C12H8Cl2N2 (space group P21/c, #14) was studied in r2SCAN+rVV10, where its heat of formation equals 0.03 eV per atom.